When a Ga atom (bonded to 4 O; to 5 O without the defect; 2.53 Å from the defect) at an O vacancy (charge +2; the missing O was bonded to 1 In, 2 Ga and 1 Zn; nearest metals In at 2.2 Å, Zn at 2.4 Å, Ga at 2.5 Å, Ga at 2.8 Å and In at 3.1 Å) in InGaZnO₄ (amorphous, quench rate = 3 K/ps) is calculated with r2SCAN (remark: such values missed their lab check; a learned potential made the glass), the nuclear quadrupole coupling constant C_Q of ⁷¹Ga is 17.9 MHz and the electric field gradient asymmetry parameter is 0.27. We ran optB88-vdW//rev-vdW-DF2 on Rh(C₂H₅)(PF₃)₂* → Rh(C₂H₄)(PF₃)₂* + H* on Al/Rh-terminated RhAl(110) (remark: this method puts whole depositions too far uphill) and found that its energy of reaction with all species adsorbed separately is -0.28 eV. We ran ωB97M-V/SMD//B3LYP-D4 on aqueous-phase Si–H scission by HF₂⁻ in the SiH(SiH₃)₂-H cluster model of Si (microsolvated by 6 extra waters, 1 mol/L etchant, associative route) (remark: this method missed its lab check) and found that its Gibbs free energy of association of the separated reactants into the reactant complex at 25 °C is 32.3 kJ/mol, its Gibbs energy of activation Δ‡G for TS1 measured from the isolated reactants (formation of the Si-F bond, 25 °C) is 83.7 kJ/mol, its free energy ΔG of the reaction intermediate referenced to infinitely separated reactants (adduct, 25 °C) is 71.7 kJ/mol, its ΔG(TS2, Si–H cleavage + H transfer) vs. separated reactants at 25 °C is 84.9 kJ/mol and its Gibbs free energy change from the separated reactants to the product complex at 25 °C is -36.8 kJ/mol. We ran r2SCAN+rVV10 on a surface O atom (bonded to H and 2 Hf; donating an H bond to S; 0.1 Å above the adsorbate-free surface's top heavy atom) beside reacted EtSH (split into C2H5S (on Hf) and H (on O)) on bare monoclinic HfO2(-111) (coverage 0.76 per nm²) (remark: other products may be lower) and found that its interatomic distance between bonded O and H atoms is 0.97 Å, its minimum bond distance r_min(O–Hf) is 2.14 Å, its length of the longest oxygen–hafnium bond is 2.17 Å and its length of the hydrogen bond donated to sulfur, measured between H and the acceptor is 2.54 Å. When the reaction S(surface) + H2O(g) → O(surface) + H2S(g) on ML-MoS₂ with a substitutional O density of 0.7 nm⁻² on S sites (simulation cell with a 1.40 nm² cross-section parallel to the surface) is calculated with rev-vdW-DF2//r2SCAN+rVV10 (remark: not checked against measurements), the mean energy of reaction for building up this coverage from zero is 1.11 eV. We ran r2SCAN+rVV10 on the reaction N-H* + HfCl4 → N-HfCl3* + HCl (first ligand exchange) on θ-TaN(0001), with a full layer of NH in the places of the next N (0.89 nm² cell) (remark: this method missed its lab check on barriers) and found that its TS energy vs. separated reactants is -1.14 eV. We ran HSE06 on the point defect Ge_Zr in m-zirconia (M_tot = 0 μ_B at q = 0, M_tot = 1 μ_B at q = -1) (remark: one charge is never the lowest (negative U); the host also self-traps holes; such energies were too low in their lab check) and found that its vertical emission energy for radiative capture of a hole by the defect in charge state -1 is 2.08 eV. We ran LDA on anatase TiO₂ co-doped with 1 Ga and 1 Sb on Ti sites per 8 formula units (space group P-42m, lowest-energy configuration sampled, fully relaxed at zero pressure, a ≤ b in the parent anatase frame, single domain, strain held fixed, 0 K) (remark: the same calculation in r2SCAN+rVV10 missed its lab check) and found that its avg. static dielectric constant κ is 31.1, its static k-value in the a direction is 37.1, its total (electronic + ionic) dielectric constant along b is 37.1 and its static εr along c is 19.0.